Simulation summary

With PBEsol on r²SCAN geometries, we obtain for the mean line of the regular Pt atoms inside the electrode in a stack of a-HfO2 between platinum (111) contacts (remark: one small model of the interface; the stack has a lower, rebuilt form) a spread (standard deviation) of initial-state 4f core-level shifts among platinum atoms of 0.03 eV.